La2Ir4ZnAs3 [#115] by r²SCAN → second-order elastic constant C11 237 GPa, second-order elastic constant C12 111 GPa, second-order elastic constant C13 135 GPa, second-order elastic constant C33 235 GPa, second-order elastic constant C44 71.9 GPa, second-order elastic constant C66 61.6 GPa